DFT results

GGA-PBEsol run on HgZnSe2 (P3m1), at 3 GPa finished: average volume per atom = 24 A^3/atom
r²SCAN run on InAl3AsBi3 (Cm), biaxial ε∥ = -1.2%, (001) plane finished: average volume per atom = 31 A^3/atom
PBE+D3(BJ) run on ordered Cd0.5Mg0.5S0.5Se0.5 (P3m1) finished: average volume per atom = 25 A^3/atom
SevenNet-l3i5+D3(BJ) (machine-learned potential) run on HfMoO5 (Pmn21), -1.2% strain applied along the [010] axis finished: average volume per atom = 14 A^3/atom